{"formula": "Ge-site-doped SiGe (F-43m) with 8.7×10²⁰ In atoms per cm³ (3.7% of that sublattice)", "case": "chemically ordered alloy, periodic neutral impurities, r2SCAN lattice of the undoped host, spin-orbit coupling neglected", "xc": "LAK on r2SCAN geometries", "remark": "the same calculation in HSE06 missed its lab check", "hole optical effective mass [m₀]": 0.351, "ħω_p [eV]": 1.85}
{"formula": "SiGe (F-43m) with B on 0.926% of the Ge sites (2.2×10²⁰ cm⁻³)", "case": "ordered alloy, periodic array of neutral dopants, at the undoped r2SCAN lattice, no spin-orbit coupling", "xc": "TASK on r2SCAN geometries", "remark": "the same calculation in HSE06 missed its lab check", "hole optical effective mass [m₀]": 0.265, "ħω_p [eV]": 1.06}
{"formula": "heavily In-doped Si3Ge (P-4m2) with 1.56% substitution on the Ge sublattice (1.9×10²⁰ cm⁻³)", "case": "chemically ordered alloy, periodic neutral impurities, r2SCAN lattice of the undoped host, spin-orbit coupling neglected", "xc": "TASK on r2SCAN geometries", "remark": "the same calculation in HSE06 missed its lab check; the mass is rough, as the band is strongly mixed", "hole optical effective mass [m₀]": 0.305, "ħω_p [eV]": 0.923}
{"formula": "Ta-doped 2H-MoTe2 (P63/mmc, 12.5% of Mo sites substituted, 1.6×10²¹ cm⁻³)", "case": "non-SOC calculation, bulk layered phase, ordered array of charge-neutral dopants, undoped lattice constants from r2SCAN+rVV10", "xc": "HSE06 on r2SCAN+rVV10 geometries", "remark": "this method missed its lab check; the band is ill-defined at some k-points; the mass is rough, as the band is strongly mixed; the sampled k-points may miss some valleys", "hole optical effective mass [m₀]": 1.22, "ħω_p [eV]": 1.36}
{"formula": "SiGe:Tl (F-43m, [Tl] = 1.5×10²¹ cm⁻³, 6.25% of the Si sublattice)", "case": "chemically ordered alloy, periodic neutral impurities, r2SCAN lattice of the undoped host, spin-orbit coupling neglected", "xc": "LAK on r2SCAN geometries", "remark": "the same calculation in HSE06 missed its lab check; the mass is rough, as the band is strongly mixed", "hole optical effective mass [m₀]": 0.377, "ħω_p [eV]": 2.31}
{"formula": "Si (Fd-3m) with In on 0.463% of the Si sites (2.3×10²⁰ cm⁻³)", "case": "periodic array of neutral dopants, at the undoped r2SCAN lattice, no spin-orbit coupling", "xc": "TASK on r2SCAN geometries", "remark": "the same calculation in HSE06 missed its lab check", "hole optical effective mass [m₀]": 0.337, "ħω_p [eV]": 0.969}
{"formula": "silicon (space group Fd-3m) substitutionally doped with aluminum to 9.2×10²⁰ atoms/cm³ (1.85 atomic percent)", "case": "neutral dopants on a regular lattice, r2SCAN cell of the dopant-free crystal, SOC off", "xc": "r2SCAN", "remark": "the same calculation in HSE06 missed its lab check", "hole optical effective mass [m₀]": 0.385, "ħω_p [eV]": 1.81}
{"formula": "SiGe:Al (F-43m, [Al] = 1.5×10²¹ cm⁻³, 6.25% of the Si sublattice)", "case": "chemically ordered alloy, periodic neutral impurities, r2SCAN lattice of the undoped host, spin-orbit coupling neglected", "xc": "TASK on r2SCAN geometries", "remark": "the same calculation in HSE06 missed its lab check", "hole optical effective mass [m₀]": 0.328, "ħω_p [eV]": 2.48}
{"formula": "3C-SiC (F-43m) with Al on 6.25% of the Si sites (3.0×10²¹ cm⁻³)", "case": "periodic array of neutral dopants, at the undoped r2SCAN lattice, no spin-orbit coupling", "xc": "LAK on r2SCAN geometries", "remark": "the same calculation in HSE06 missed its lab check", "hole optical effective mass [m₀]": 0.789, "ħω_p [eV]": 2.30}
{"formula": "heavily B-doped Si3Ge (P-4m2) with 1.56% substitution on the Ge sublattice (1.9×10²⁰ cm⁻³)", "case": "chemically ordered alloy, periodic neutral impurities, r2SCAN lattice of the undoped host, spin-orbit coupling neglected", "xc": "LAK on r2SCAN geometries", "remark": "the same calculation in HSE06 missed its lab check", "hole optical effective mass [m₀]": 0.332, "ħω_p [eV]": 0.885}